ScAl$_3$ in Pm$\bar{3}$m, Ta$_\text{Sc}$, rich limits from the elemental reference phases or the onset of spontaneous vacancy formation, neglecting secondary compound phases
functional: optB86b-vdW on r2SCAN geometries
remark: not checked against measurements
E$_{sol}$(Ta), Al-rich, μ_Ta = E$_{bulk}$(Ta): -0.71 eV
E$_{sol}$(Ta), Sc-rich, μ_Ta = E$_{bulk}$(Ta): 1.21 eV